one B atom on free-standing monolayer h-BN with a four-atom hole (one B and its three neighbours) (at the transition state for passing through) was studied in r2SCAN+rVV10 (remark: bonds of the sheet break open; changing places with one of the sheet's atoms may be far easier), where its harmonic wavenumber ν̃ of the highest-frequency guest mode (rigid membrane) equals 1137 cm⁻¹, its wavenumber of the guest's 2nd highest vibration in the harmonic approximation (sheet immobilised) equals 585 cm⁻¹ and its ν̃ of the 3rd highest guest mode (rigid sheet, harmonic, imaginary as negative) equals -116 cm⁻¹.